Calculated properties

At the RPBE level, interstitial H at the tetragonal MoSi$_2$(110)/Ti(0001) coincidence interface (one solute atom per 0.71 nm², matched at 4:9 surface cells, rotated by 0.1°, Ti strained by 2.8% and 2.5%) (remark: the same calculation in r2SCAN missed its lab check; an idealized interface, with no sites tried inside the Ti; the conductor would break within itself first) shows a Rice-Wang change in the work of separation per solute atom (negative if embrittling) (solute on the Ti fracture surface) of -0.50 eV.

According to PBEsol, Cu(Mg) Σ11 (332)/[1$\bar{1}$0] symmetric tilt grain boundary, fcc Cu host with Mg at the boundary (one solute atom per 1.20 nm²) (remark: only its sign in r2SCAN was checked against measurements) has a Rice-Wang change in the work of separation per solute atom (negative if embrittling) (solute left where the cleavage finds it) of -0.23 eV.